Cs3P11 (space group R32) / r2SCAN+rVV10 / volumetric mass density 2.51 g/cm3 / energy relative to competing phases 56 meV atom⁻¹ / atomization energy per atom 3.31 eV atom⁻¹
Eu2Lu4Zn3Al3 (space group I4/mmm) / PBE / volumetric mass density 7.63 g/cm3 / energy relative to competing phases 28 meV atom⁻¹ / atomization energy per atom 3.18 eV atom⁻¹ / Fermi-level density of states 0.82 per eV per atom
CoGe(BO3)2 (space group R-3) / PBE+U / volumetric mass density 4.55 g/cm3
Ti5P3 (space group P6_3/mcm) / PBE / volumetric mass density 4.75 g/cm3 / energy relative to competing phases 25 meV atom⁻¹ / atomization energy per atom 5.75 eV atom⁻¹ / Fermi-level density of states 1.19 per eV per atom; vs experiment: density = 4.82 g/cm³ (X-ray)
ScHfMoReC4 (space group P3m1) / r2SCAN / volumetric mass density 10.45 g/cm3 / energy relative to competing phases 44 meV atom⁻¹ / atomization energy per atom 7.24 eV atom⁻¹ / Fermi-level density of states 0.06 per eV per atom
Ac2NiMnO6 (space group I4/mmm) / r2SCAN+U / volumetric mass density 9.09 g/cm3 / energy relative to competing phases 12 meV atom⁻¹
AgTaS3 (space group Cmcm) / r2SCAN+rVV10 / volumetric mass density 6.97 g/cm3 / energy relative to competing phases -29 meV atom⁻¹ / atomization energy per atom 4.96 eV atom⁻¹ / Fermi-level density of states 0.02 per eV per atom; vs experiment: AgTaS3 (phase not stated): density = 6.82 g/cm³ (orthorhombic, layered)
tetragonal KN3 (space group I4/mcm) / r2SCAN / volumetric mass density 2.06 g/cm3 / energy relative to competing phases -36 meV atom⁻¹ / atomization energy per atom 4.00 eV atom⁻¹; vs experiment: density = 2.04 g/cm³ (293 K)
YMn2P2 (space group I4/mmm) / r2SCAN / volumetric mass density 5.38 g/cm3 / atomization energy per atom 4.40 eV atom⁻¹ / Fermi-level density of states 0.541 per eV per atom
W3Mo2Te6Cl6 (space group P31m) / r2SCAN+rVV10 / volumetric mass density 6.71 g/cm3 / energy relative to competing phases 25 meV atom⁻¹ / atomization energy per atom 4.17 eV atom⁻¹
Cs3RbTe (space group Pm-3m), non-spin-polarized / PBE / volumetric mass density 2.35 g/cm3 / atomization energy per atom 1.61 eV atom⁻¹ / Fermi-level density of states 0.23 per eV per atom
Na2IrAs (space group Cmcm) / r2SCAN / volumetric mass density 6.23 g/cm3 / energy relative to competing phases 167 meV atom⁻¹ / atomization energy per atom 3.31 eV atom⁻¹ / Fermi-level density of states 0.19 per eV per atom